Relaxed structures from a DFT study of a neutral Sb atom on Si's site in clean Si(001)-2×1, strained by +3.0% in its plane

They can include metastable forms and reference structures, such as a clean host or a free molecule. Learned potentials proposed many of the starting structures, and made any amorphous part.

A slab (H32SbSi223, net moment 1 μB), relaxed in r2SCAN+rVV10 with the first 64 atoms held:
256
Lattice="15.836 0 0 0 15.836 0 0 0 30" pbc="T T F"
H 1.154 1.98 6
H 2.805 1.98 6
H 5.113 1.98 6
H 6.764 1.98 6
H 9.072 1.98 6
H 10.723 1.98 6
H 13.031 1.98 6
H 14.682 1.98 6
H 1.154 5.939 6
H 2.805 5.939 6
H 5.113 5.939 6
H 6.764 5.939 6
H 9.072 5.939 6
H 10.723 5.939 6
H 13.031 5.939 6
H 14.682 5.939 6
H 1.154 9.898 6
H 2.805 9.898 6
H 5.113 9.898 6
H 6.764 9.898 6
H 9.072 9.898 6
H 10.723 9.898 6
H 13.031 9.898 6
H 14.682 9.898 6
H 1.154 13.857 6
H 2.805 13.857 6
H 5.113 13.857 6
H 6.764 13.857 6
H 9.072 13.857 6
H 10.723 13.857 6
H 13.031 13.857 6
H 14.682 13.857 6
Si 0 1.98 6.942
Si 3.959 1.98 6.942
Si 7.918 1.98 6.942
Si 11.877 1.98 6.942
Si 0 5.939 6.942
Si 3.959 5.939 6.942
Si 7.918 5.939 6.942
Si 11.877 5.939 6.942
Si 0 9.898 6.942
Si 3.959 9.898 6.942
Si 7.918 9.898 6.942
Si 11.877 9.898 6.942
Si 0 13.857 6.942
Si 3.959 13.857 6.942
Si 7.918 13.857 6.942
Si 11.877 13.857 6.942
Si 0 0 8.273
Si 3.959 0 8.273
Si 7.918 0 8.273
Si 11.877 0 8.273
Si 0 3.959 8.273
Si 3.959 3.959 8.273
Si 7.918 3.959 8.273
Si 11.877 3.959 8.273
Si 0 7.918 8.273
Si 3.959 7.918 8.273
Si 7.918 7.918 8.273
Si 11.877 7.918 8.273
Si 0 11.877 8.273
Si 3.959 11.877 8.273
Si 7.918 11.877 8.273
Si 11.877 11.877 8.273
Si 1.98 0 9.597
Si 5.938 0 9.604
Si 9.898 0 9.598
Si 13.857 0 9.604
Si 1.98 3.959 9.597
Si 5.938 3.959 9.604
Si 9.897 3.959 9.598
Si 13.857 3.959 9.604
Si 1.98 7.918 9.597
Si 5.938 7.918 9.604
Si 9.898 7.918 9.598
Si 13.857 7.918 9.604
Si 1.98 11.877 9.597
Si 5.938 11.877 9.604
Si 9.897 11.877 9.598
Si 13.857 11.877 9.604
Si 1.98 1.979 10.922
Si 5.938 1.979 10.935
Si 9.897 1.98 10.923
Si 13.857 1.979 10.935
Si 1.98 5.938 10.922
Si 5.938 5.938 10.935
Si 9.897 5.938 10.923
Si 13.857 5.939 10.935
Si 1.98 9.898 10.921
Si 5.938 9.898 10.935
Si 9.897 9.898 10.923
Si 13.857 9.897 10.934
Si 1.979 13.857 10.922
Si 5.938 13.857 10.935
Si 9.897 13.856 10.923
Si 13.857 13.857 10.935
Si 0.008 1.979 12.256
Si 3.951 1.979 12.257
Si 7.924 1.979 12.257
Si 11.87 1.98 12.257
Si 0.008 5.938 12.256
Si 3.951 5.939 12.256
Si 7.924 5.938 12.257
Si 11.87 5.939 12.257
Si 0.008 9.897 12.256
Si 3.951 9.898 12.256
Si 7.924 9.897 12.257
Si 11.87 9.898 12.256
Si 0.008 13.857 12.256
Si 3.951 13.858 12.257
Si 7.924 13.857 12.257
Si 11.87 13.857 12.257
Si 0.01 0 13.586
Si 3.948 0 13.586
Si 7.926 0 13.586
Si 11.866 0 13.586
Si 0.012 3.958 13.584
Si 3.948 3.959 13.584
Si 7.927 3.958 13.585
Si 11.87 3.959 13.585
Si 0.011 7.918 13.584
Si 3.947 7.918 13.585
Si 7.926 7.918 13.585
Si 11.866 7.918 13.584
Si 0.012 11.877 13.584
Si 3.948 11.878 13.584
Si 7.927 11.877 13.585
Si 11.87 11.878 13.585
Si 1.979 0 14.938
Si 5.937 0 14.893
Si 9.895 0 14.937
Si 13.855 0 14.89
Si 1.98 3.958 14.938
Si 5.936 3.959 14.889
Si 9.899 3.958 14.933
Si 13.862 3.958 14.89
Si 1.979 7.918 14.938
Si 5.935 7.918 14.89
Si 9.895 7.918 14.936
Si 13.857 7.918 14.887
Si 1.98 11.877 14.938
Si 5.936 11.878 14.888
Si 9.899 11.877 14.933
Si 13.861 11.878 14.89
Si 5.936 1.981 16.21
Si 13.859 1.978 16.21
Si 5.934 5.937 16.207
Si 13.861 5.94 16.205
Si 5.934 9.899 16.207
Si 13.861 9.896 16.205
Si 5.936 13.855 16.21
Si 13.859 13.857 16.209
Si 1.98 1.979 16.277
Si 9.897 1.981 16.274
Si 1.98 5.938 16.277
Si 9.896 5.937 16.272
Si 1.98 9.898 16.277
Si 9.896 9.899 16.272
Si 1.98 13.857 16.277
Si 9.897 13.855 16.273
Si 3.993 1.979 17.574
Si 7.881 1.986 17.568
Si 11.913 1.981 17.566
Si 15.802 1.976 17.574
Si 3.993 5.938 17.575
Si 7.878 5.934 17.563
Si 11.916 5.936 17.561
Si 15.802 5.942 17.572
Si 3.993 9.898 17.574
Si 7.878 9.903 17.563
Si 11.916 9.899 17.561
Si 15.802 9.895 17.572
Si 3.993 13.856 17.574
Si 7.881 13.852 17.568
Si 11.913 13.854 17.566
Si 15.801 13.86 17.573
Si 4.006 -0.001 18.903
Si 7.879 0 18.882
Si 11.927 0 18.888
Si 15.803 -0.001 18.91
Si 3.998 3.958 18.904
Si 7.864 3.963 18.905
Si 11.913 3.961 18.894
Si 15.786 3.959 18.895
Si 4.007 7.918 18.903
Si 7.874 7.918 18.876
Si 11.933 7.918 18.881
Si 15.806 7.919 18.907
Si 3.998 11.878 18.904
Si 7.864 11.874 18.904
Si 11.913 11.874 18.894
Si 15.786 11.877 18.894
Si 9.902 0 20.103
Si 1.968 3.959 20.125
Si 9.892 3.97 20.128
Si 9.904 7.918 20.086
Si 1.967 11.877 20.124
Si 9.892 11.866 20.127
Si 1.991 -0.001 20.151
Si 1.992 7.919 20.151
Si 5.954 0.001 20.315
Si 13.858 0 20.325
Si 5.928 3.959 20.343
Si 13.848 3.958 20.319
Si 5.954 7.918 20.315
Si 13.861 7.918 20.32
Si 5.928 11.877 20.342
Si 13.848 11.877 20.318
Si 1.995 1.996 21.42
Si 9.896 1.976 21.398
Si 1.996 5.922 21.421
Si 9.893 5.963 21.395
Si 1.996 9.916 21.421
Si 9.892 9.873 21.395
Si 1.995 13.838 21.421
Si 9.896 13.86 21.397
Si 5.936 1.966 21.701
Si 13.845 1.98 21.693
Si 13.845 5.939 21.687
Si 5.941 5.951 21.7
Si 5.942 9.885 21.699
Si 13.844 9.896 21.686
Si 5.937 13.871 21.7
Si 13.844 13.856 21.692
Si 3.856 1.867 22.912
Si 0.098 2.014 22.885
Si 8.032 1.966 22.89
Si 11.756 1.977 22.894
Si 0.096 5.905 22.885
Si 8.045 5.948 22.871
Si 11.752 5.958 22.885
Si 3.86 6.051 22.912
Si 3.862 9.786 22.911
Si 0.095 9.927 22.884
Si 8.045 9.888 22.871
Si 11.751 9.878 22.885
Si 0.095 13.825 22.886
Si 8.032 13.871 22.89
Si 11.755 13.859 22.894
Si 3.858 13.969 22.913
Si 1.047 0 23.578
Si 3.094 3.96 23.571
Si 1.049 7.917 23.58
Si 3.103 11.877 23.575
Si 8.741 3.957 23.902
Si 11.047 3.969 23.926
Si 8.739 11.879 23.905
Si 11.047 11.867 23.927
Si 8.747 0 23.957
Si 11.072 0 23.973
Si 0.829 3.96 23.983
Si 0.831 11.876 23.973
Si 11.17 7.918 24.067
Si 3.259 0 24.289
Si 3.263 7.919 24.288
Sb 8.547 7.918 24.535

A slab (H32SbSi223, net moment 3 μB), relaxed in r2SCAN+rVV10 with the first 64 atoms held:
256
Lattice="15.836 0 0 0 15.836 0 0 0 30" pbc="T T F"
H 1.154 1.98 6
H 2.805 1.98 6
H 5.113 1.98 6
H 6.764 1.98 6
H 9.072 1.98 6
H 10.723 1.98 6
H 13.031 1.98 6
H 14.682 1.98 6
H 1.154 5.939 6
H 2.805 5.939 6
H 5.113 5.939 6
H 6.764 5.939 6
H 9.072 5.939 6
H 10.723 5.939 6
H 13.031 5.939 6
H 14.682 5.939 6
H 1.154 9.898 6
H 2.805 9.898 6
H 5.113 9.898 6
H 6.764 9.898 6
H 9.072 9.898 6
H 10.723 9.898 6
H 13.031 9.898 6
H 14.682 9.898 6
H 1.154 13.857 6
H 2.805 13.857 6
H 5.113 13.857 6
H 6.764 13.857 6
H 9.072 13.857 6
H 10.723 13.857 6
H 13.031 13.857 6
H 14.682 13.857 6
Si 0 1.98 6.942
Si 3.959 1.98 6.942
Si 7.918 1.98 6.942
Si 11.877 1.98 6.942
Si 0 5.939 6.942
Si 3.959 5.939 6.942
Si 7.918 5.939 6.942
Si 11.877 5.939 6.942
Si 0 9.898 6.942
Si 3.959 9.898 6.942
Si 7.918 9.898 6.942
Si 11.877 9.898 6.942
Si 0 13.857 6.942
Si 3.959 13.857 6.942
Si 7.918 13.857 6.942
Si 11.877 13.857 6.942
Si 0 0 8.273
Si 3.959 0 8.273
Si 7.918 0 8.273
Si 11.877 0 8.273
Si 0 3.959 8.273
Si 3.959 3.959 8.273
Si 7.918 3.959 8.273
Si 11.877 3.959 8.273
Si 0 7.918 8.273
Si 3.959 7.918 8.273
Si 7.918 7.918 8.273
Si 11.877 7.918 8.273
Si 0 11.877 8.273
Si 3.959 11.877 8.273
Si 7.918 11.877 8.273
Si 11.877 11.877 8.273
Si 1.979 0 9.597
Si 5.938 0 9.604
Si 9.897 0 9.597
Si 13.856 0 9.604
Si 1.98 3.959 9.597
Si 5.938 3.959 9.604
Si 9.898 3.959 9.598
Si 13.857 3.959 9.604
Si 1.979 7.918 9.597
Si 5.938 7.918 9.604
Si 9.897 7.918 9.597
Si 13.857 7.918 9.604
Si 1.98 11.877 9.597
Si 5.938 11.877 9.604
Si 9.898 11.877 9.598
Si 13.857 11.877 9.604
Si 1.979 1.979 10.922
Si 5.938 1.979 10.935
Si 9.898 1.98 10.922
Si 13.857 1.98 10.935
Si 1.979 5.939 10.922
Si 5.938 5.939 10.935
Si 9.898 5.939 10.923
Si 13.857 5.939 10.935
Si 1.979 9.897 10.922
Si 5.938 9.897 10.935
Si 9.898 9.897 10.923
Si 13.857 9.897 10.935
Si 1.979 13.857 10.922
Si 5.938 13.856 10.935
Si 9.898 13.857 10.922
Si 13.857 13.856 10.935
Si 0.008 1.979 12.257
Si 3.951 1.979 12.256
Si 7.926 1.98 12.256
Si 11.869 1.98 12.256
Si 0.008 5.938 12.257
Si 3.951 5.939 12.257
Si 7.925 5.939 12.257
Si 11.87 5.939 12.257
Si 0.008 9.897 12.257
Si 3.951 9.897 12.257
Si 7.925 9.897 12.257
Si 11.87 9.897 12.257
Si 0.007 13.856 12.257
Si 3.951 13.857 12.256
Si 7.926 13.856 12.256
Si 11.869 13.857 12.256
Si 0.011 0 13.585
Si 3.951 0 13.585
Si 7.931 0 13.584
Si 11.869 0 13.585
Si 0.009 3.958 13.585
Si 3.945 3.96 13.584
Si 7.926 3.959 13.585
Si 11.864 3.959 13.584
Si 0.015 7.918 13.585
Si 3.95 7.918 13.586
Si 7.929 7.918 13.586
Si 11.871 7.918 13.586
Si 0.009 11.877 13.585
Si 3.945 11.877 13.584
Si 7.926 11.876 13.585
Si 11.864 11.877 13.584
Si 1.981 0 14.937
Si 5.943 0 14.888
Si 9.9 0 14.937
Si 13.859 0 14.891
Si 1.977 3.959 14.938
Si 5.934 3.96 14.886
Si 9.895 3.96 14.937
Si 13.854 3.959 14.887
Si 1.983 7.918 14.94
Si 5.94 7.918 14.892
Si 9.9 7.918 14.935
Si 13.863 7.918 14.891
Si 1.977 11.877 14.938
Si 5.934 11.876 14.886
Si 9.895 11.876 14.937
Si 13.854 11.877 14.886
Si 5.938 1.981 16.203
Si 13.855 1.982 16.207
Si 5.937 5.936 16.208
Si 13.859 5.936 16.206
Si 5.937 9.9 16.208
Si 13.859 9.9 16.205
Si 5.938 13.855 16.204
Si 13.856 13.854 16.207
Si 1.979 1.978 16.277
Si 9.897 1.98 16.276
Si 1.98 5.937 16.279
Si 9.898 5.94 16.275
Si 1.98 9.899 16.279
Si 9.898 9.896 16.275
Si 1.979 13.858 16.276
Si 9.897 13.856 16.276
Si 3.997 1.976 17.567
Si 7.879 1.983 17.566
Si 11.913 1.983 17.57
Si 15.798 1.98 17.57
Si 3.996 5.934 17.575
Si 7.881 5.939 17.567
Si 11.917 5.94 17.565
Si 15.8 5.936 17.572
Si 3.996 9.901 17.575
Si 7.881 9.898 17.568
Si 11.917 9.895 17.565
Si 15.8 9.901 17.572
Si 3.997 13.859 17.567
Si 7.879 13.854 17.566
Si 11.913 13.852 17.57
Si 15.798 13.857 17.57
Si 3.994 0 18.898
Si 7.842 0 18.884
Si 11.909 0 18.892
Si 15.77 0 18.896
Si 4.023 3.948 18.9
Si 7.888 3.962 18.898
Si 11.938 3.966 18.897
Si 15.805 3.954 18.904
Si 3.993 7.918 18.899
Si 7.852 7.918 18.893
Si 11.92 7.918 18.894
Si 15.768 7.918 18.893
Si 4.022 11.887 18.901
Si 7.888 11.875 18.899
Si 11.939 11.869 18.897
Si 15.805 11.882 18.904
Si 1.959 0 20.112
Si 9.866 0 20.09
Si 2.003 3.953 20.129
Si 9.919 3.968 20.126
Si 1.954 7.918 20.104
Si 9.883 7.918 20.099
Si 2.003 11.882 20.129
Si 9.919 11.868 20.125
Si 5.918 0 20.337
Si 13.834 0 20.333
Si 5.962 3.953 20.332
Si 13.873 3.966 20.331
Si 5.921 7.918 20.337
Si 13.84 7.918 20.34
Si 5.962 11.883 20.332
Si 13.873 11.87 20.331
Si 1.995 1.961 21.418
Si 9.888 1.972 21.39
Si 1.978 5.944 21.399
Si 9.914 5.96 21.403
Si 1.978 9.892 21.399
Si 9.914 9.876 21.403
Si 1.995 13.875 21.417
Si 9.889 13.865 21.39
Si 5.955 1.978 21.714
Si 13.831 1.985 21.698
Si 5.924 5.932 21.702
Si 13.867 5.938 21.715
Si 5.924 9.904 21.703
Si 13.867 9.898 21.716
Si 5.955 13.858 21.714
Si 13.832 13.85 21.698
Si 8.048 1.852 22.92
Si 0.088 1.969 22.89
Si 3.861 2.067 22.909
Si 11.742 2.062 22.908
Si 3.832 5.851 22.911
Si 8.036 5.94 22.867
Si 11.76 5.867 22.899
Si 0.129 6.044 22.915
Si 0.129 9.791 22.915
Si 8.036 9.895 22.867
Si 3.833 9.986 22.911
Si 11.76 9.969 22.898
Si 3.861 13.769 22.91
Si 11.742 13.774 22.908
Si 0.089 13.866 22.89
Si 8.048 13.982 22.92
Si 10.855 0 23.62
Si 8.936 3.907 23.595
Si 1.025 3.99 23.608
Si 2.953 7.919 23.604
Si 1.026 11.845 23.608
Si 8.936 11.928 23.595
Si 3.169 0 23.748
Si 11.159 7.918 23.878
Si 0.822 0 23.974
Si 11.154 3.963 24.219
Si 11.154 11.873 24.22
Si 8.632 -0.001 24.309
Si 3.251 3.958 24.253
Si 0.73 7.917 24.275
Si 3.252 11.878 24.255
Sb 8.608 7.918 24.524

A slab (H32SbSi223, net moment 3 μB), relaxed in r2SCAN+rVV10 with the first 64 atoms held:
256
Lattice="15.836 0 0 0 15.836 0 0 0 30" pbc="T T F"
H 1.154 1.98 6
H 2.805 1.98 6
H 5.113 1.98 6
H 6.764 1.98 6
H 9.072 1.98 6
H 10.723 1.98 6
H 13.031 1.98 6
H 14.682 1.98 6
H 1.154 5.939 6
H 2.805 5.939 6
H 5.113 5.939 6
H 6.764 5.939 6
H 9.072 5.939 6
H 10.723 5.939 6
H 13.031 5.939 6
H 14.682 5.939 6
H 1.154 9.898 6
H 2.805 9.898 6
H 5.113 9.898 6
H 6.764 9.898 6
H 9.072 9.898 6
H 10.723 9.898 6
H 13.031 9.898 6
H 14.682 9.898 6
H 1.154 13.857 6
H 2.805 13.857 6
H 5.113 13.857 6
H 6.764 13.857 6
H 9.072 13.857 6
H 10.723 13.857 6
H 13.031 13.857 6
H 14.682 13.857 6
Si 0 1.98 6.942
Si 3.959 1.98 6.942
Si 7.918 1.98 6.942
Si 11.877 1.98 6.942
Si 0 5.939 6.942
Si 3.959 5.939 6.942
Si 7.918 5.939 6.942
Si 11.877 5.939 6.942
Si 0 9.898 6.942
Si 3.959 9.898 6.942
Si 7.918 9.898 6.942
Si 11.877 9.898 6.942
Si 0 13.857 6.942
Si 3.959 13.857 6.942
Si 7.918 13.857 6.942
Si 11.877 13.857 6.942
Si 0 0 8.273
Si 3.959 0 8.273
Si 7.918 0 8.273
Si 11.877 0 8.273
Si 0 3.959 8.273
Si 3.959 3.959 8.273
Si 7.918 3.959 8.273
Si 11.877 3.959 8.273
Si 0 7.918 8.273
Si 3.959 7.918 8.273
Si 7.918 7.918 8.273
Si 11.877 7.918 8.273
Si 0 11.877 8.273
Si 3.959 11.877 8.273
Si 7.918 11.877 8.273
Si 11.877 11.877 8.273
Si 1.98 0 9.597
Si 5.939 0 9.604
Si 9.898 0 9.598
Si 13.856 0 9.604
Si 1.979 3.959 9.597
Si 5.938 3.959 9.604
Si 9.897 3.959 9.597
Si 13.856 3.959 9.604
Si 1.98 7.918 9.597
Si 5.939 7.918 9.604
Si 9.898 7.918 9.598
Si 13.857 7.918 9.604
Si 1.98 11.877 9.597
Si 5.939 11.877 9.604
Si 9.897 11.877 9.597
Si 13.856 11.877 9.604
Si 1.98 1.98 10.922
Si 5.938 1.98 10.935
Si 9.897 1.98 10.923
Si 13.857 1.98 10.935
Si 1.98 5.939 10.922
Si 5.938 5.939 10.935
Si 9.897 5.938 10.923
Si 13.857 5.939 10.935
Si 1.98 9.898 10.922
Si 5.939 9.897 10.935
Si 9.897 9.897 10.922
Si 13.856 9.898 10.935
Si 1.98 13.856 10.922
Si 5.939 13.856 10.935
Si 9.897 13.857 10.922
Si 13.856 13.856 10.934
Si 0.008 1.979 12.257
Si 3.952 1.98 12.257
Si 7.925 1.979 12.257
Si 11.87 1.98 12.257
Si 0.008 5.939 12.256
Si 3.951 5.939 12.256
Si 7.925 5.938 12.257
Si 11.869 5.938 12.257
Si 0.008 9.897 12.256
Si 3.952 9.898 12.257
Si 7.926 9.897 12.257
Si 11.869 9.898 12.257
Si 0.007 13.856 12.254
Si 3.952 13.856 12.257
Si 7.926 13.856 12.257
Si 11.868 13.856 12.256
Si 3.947 0 13.584
Si 7.926 0 13.585
Si 11.863 0 13.584
Si 0.014 3.959 13.584
Si 3.951 3.96 13.586
Si 7.929 3.959 13.586
Si 11.87 3.96 13.586
Si 0.008 7.918 13.585
Si 3.945 7.918 13.584
Si 7.926 7.917 13.585
Si 11.863 7.918 13.584
Si 0.013 11.877 13.583
Si 3.953 11.877 13.586
Si 7.931 11.877 13.584
Si 11.868 11.878 13.586
Si 0.009 15.834 13.583
Si 5.936 0 14.889
Si 9.894 0 14.938
Si 1.982 3.959 14.938
Si 5.94 3.959 14.893
Si 9.899 3.959 14.936
Si 13.863 3.959 14.89
Si 1.977 7.919 14.937
Si 5.934 7.918 14.888
Si 9.894 7.918 14.938
Si 13.852 7.918 14.887
Si 1.982 11.879 14.935
Si 5.944 11.878 14.891
Si 9.899 11.877 14.939
Si 13.86 11.877 14.888
Si 1.977 15.834 14.935
Si 13.853 15.834 14.885
Si 5.938 1.978 16.21
Si 13.86 1.976 16.202
Si 5.936 5.941 16.209
Si 13.856 5.94 16.207
Si 5.939 9.897 16.206
Si 13.854 9.897 16.205
Si 5.943 13.858 16.209
Si 13.858 13.856 16.205
Si 1.977 1.976 16.273
Si 9.897 1.981 16.275
Si 1.978 5.939 16.277
Si 9.897 5.937 16.276
Si 1.976 9.9 16.273
Si 9.896 9.897 16.278
Si 1.985 13.857 16.277
Si 9.898 13.857 16.278
Si 3.991 1.97 17.567
Si 7.881 1.98 17.572
Si 11.918 1.977 17.561
Si 15.8 1.974 17.568
Si 3.993 5.941 17.573
Si 7.88 5.939 17.569
Si 11.913 5.934 17.569
Si 15.798 5.941 17.572
Si 3.993 9.907 17.563
Si 7.879 9.898 17.572
Si 11.914 9.896 17.57
Si 15.795 9.899 17.568
Si 4.003 13.857 17.573
Si 7.883 13.861 17.574
Si 11.917 13.856 17.567
Si 15.803 13.857 17.566
Si 7.895 0.006 18.905
Si 11.946 0.003 18.889
Si 3.979 3.951 18.889
Si 7.854 3.963 18.899
Si 11.92 3.952 18.893
Si 15.763 3.955 18.89
Si 4.006 7.934 18.89
Si 7.884 7.914 18.9
Si 11.936 7.913 18.895
Si 15.794 7.924 18.901
Si 3.998 11.879 18.902
Si 7.852 11.878 18.897
Si 11.91 11.876 18.895
Si 15.773 11.879 18.893
Si 4.032 15.832 18.908
Si 15.812 15.829 18.901
Si 9.932 0.006 20.118
Si 9.886 3.938 20.107
Si 1.947 3.953 20.105
Si 1.989 7.927 20.125
Si 9.915 7.929 20.127
Si 1.961 11.878 20.111
Si 9.875 11.882 20.11
Si 2.008 15.831 20.129
Si 5.973 0.01 20.345
Si 13.881 0.003 20.323
Si 5.905 3.932 20.324
Si 13.838 3.953 20.34
Si 5.947 7.944 20.318
Si 13.866 7.908 20.335
Si 5.923 11.883 20.344
Si 13.839 11.881 20.328
Si 1.983 1.982 21.405
Si 9.92 1.978 21.418
Si 1.94 5.934 21.386
Si 9.995 5.921 21.358
Si 1.992 9.917 21.416
Si 9.906 9.911 21.412
Si 2 13.838 21.419
Si 9.905 13.859 21.396
Si 5.771 5.945 21.627
Si 5.956 1.98 21.741
Si 13.869 1.971 21.708
Si 13.854 5.93 21.719
Si 5.951 9.902 21.722
Si 13.832 9.896 21.689
Si 5.965 13.867 21.716
Si 13.831 13.864 21.693
Si 3.841 1.892 22.918
Si 11.786 1.869 22.914
Si 8.074 2.044 22.934
Si 0.126 2.077 22.912
Si 0.11 5.832 22.916
Si 3.761 6.033 22.915
Si 11.768 6 22.936
Si 3.855 9.802 22.914
Si 11.761 9.821 22.92
Si 0.082 9.906 22.886
Si 8.048 10.074 22.926
Si 8.061 13.772 22.913
Si 0.087 13.851 22.885
Si 3.87 13.955 22.911
Si 11.752 13.951 22.913
Sb 8.001 5.839 23.039
Si 1.029 0.03 23.61
Si 2.932 3.946 23.603
Si 10.932 3.912 23.637
Si 1.012 7.886 23.609
Si 10.878 11.888 23.599
Si 8.955 15.82 23.584
Si 9.048 8.11 23.655
Si 3.16 11.881 23.708
Si 0.821 11.879 23.959
Si 3.255 0.001 24.266
Si 0.712 3.954 24.27
Si 3.236 7.924 24.283
Si 11.259 7.927 24.313
Si 8.652 11.922 24.308
Si 11.175 15.83 24.284
Si 8.736 3.749 24.523
